Computed values

| Formula | Space group | Case | Method | Remark | Result |
|---|---|---|---|---|---|
| Ni2PdLa3 | No. 123 | - | r2SCAN meta-GGA | - | electronic density of states near the Fermi level (within about 0.2 eV) 0.808 states/eV per atom; VRH shear modulus G 15.13 GPa; Young's modulus (Voigt–Reuss–Hill average) 42.34 GPa; stiffness matrix element C11 111.2 GPa; stiffness matrix element C12 47.74 GPa; stiffness matrix element C13 49.29 GPa |
| ZnAu2PdY4 | No. 166 | uniaxial [11-20] strain of -1% | GGA-PBEsol | - | electronic density of states near the Fermi level (within about 0.2 eV) 0.608 states/eV per atom; energy difference ΔE with respect to the unstrained lattice 0.593 meV/atom; uniaxial stress (tension positive) -0.873 GPa |
| Y5As4Te | Immm | on the lattice of Sc5As4Te | r2SCAN meta-GGA | - | electronic density of states near the Fermi level (within about 0.2 eV) 0.153 states/eV per atom |
| InLaCa2Si | No. 107 | ε_biax = -0.5% in the (001) plane | r2SCAN meta-GGA | - | electronic density of states near the Fermi level (within about 0.2 eV) 0.939 states/eV per atom; energy difference ΔE with respect to the unstrained lattice 0.384 meV/atom; mean biaxial stress (tension positive) -0.398 GPa |
| Fe6CoW | No. 69 | - | HSE06 hybrid DFT | - | electronic density of states near the Fermi level (within about 0.2 eV) 0.504 states/eV per atom; near-EF spin polarization -23.11 %; largest atomic spin magnetic moment 2.994 μ_B |
| Pt4CaSrSb4 | No. 99 | ε_biax = +1.5% in the (001) plane | OFR2 | doubtful | electronic density of states near the Fermi level (within about 0.2 eV) 0.510 states/eV per atom; energy difference ΔE with respect to the unstrained lattice 2.511 meV/atom |
| W4Ir2PtAg | Pmm2 | +1% biaxial strain in the (001) plane | r2SCAN-L | - | electronic density of states near the Fermi level (within about 0.2 eV) 0.528 states/eV per atom |
| Al6W2Ti | No. 21 | - | DFT-LDA | - | electronic density of states near the Fermi level (within about 0.2 eV) 0.797 states/eV per atom |
| LaNiO2 | P4/mmm | - | r2SCAN+SOC | - | electronic density of states near the Fermi level (within about 0.2 eV) 0.118 states/eV per atom; largest atomic spin magnetic moment 0.932 μ_B; maximum magnitude of the site-projected orbital moment 0.069 μ_B |
| CoSc2O | R-3m | -3% uniaxial strain along [0001] | DFT-LDA | - | electronic density of states near the Fermi level (within about 0.2 eV) 0.680 states/eV per atom; mean Fermi velocity ⟨vF⟩ 3.222 10⁵ m/s |
| RuCoPtAl | F-43m | - | r2SCAN meta-GGA | - | electronic density of states near the Fermi level (within about 0.2 eV) 0.647 states/eV per atom; mean Fermi velocity ⟨vF⟩ 3.208 10⁵ m/s; near-EF spin polarization -17.68 %; largest atomic spin magnetic moment 1.792 μ_B |
| NiCoNb | No. 63 | - | DFT-LDA | - | electronic density of states near the Fermi level (within about 0.2 eV) 0.792 states/eV per atom |